## polar orthorhombic (Pca21) Hf0.5Zr0.5O2 with In on 12.5% of the cation sites and Ta on 12.5% of the cation sites, stress-free, one quasi-random Hf12Zr12In4Ta4O64 cell, uniform polarization reversal with the polar and spacer layers swapping roles
r2SCAN+rVV10 results
V‡ per cation site: 35.29 Å3
calculated E_gap (at the transition state): 4.47 eV

## wurtzite GaN with 33.3% Mg and 16.7% Ta on the cation sublattice, 0 GPa, one Ga₂₄Mg₁₆Ta₈N₄₈ quasirandom supercell, spatially uniform +P to −P switching through P6_3/mmc
r2SCAN+rVV10 results
V‡ per cation site: 23.10 Å3
c/a at the transition state: 1.277
calculated E_gap (at the transition state): 1.86 eV